Calculated properties

Sr$_{2}$Zr$_{2}$P$_{3}$Cl$_{3}$ (Amm2) by DFT-PBE (remark: doubtful) => average DOS within approximately ±0.2 eV of the Fermi level 0.103 states/eV per atom
Ge$_{2}$TiSbTe$_{5}$ (P3m1), [11$\bar{2}$0] axis strained uniaxially by -2% by rev-vdW-DF2 => a-axis length 4.143 angstrom, lattice parameter c 17.13 angstrom, density 6.295 g/cm^3, average nearest-neighbor distance 2.871 angstrom, shortest Te nearest-neighbour distance 2.821 angstrom, longest Te bond length in the first coordination shell 3.122 angstrom